DFT results

cubic Au in Fm-3m, -3% uniaxial strain along [001] by PET-MAD-S 1.6 (machine-learned potential) => energy relative to the unstrained structure 2.057 meV per atom, axial stress under uniaxial loading (tensile positive) -1.094 GPa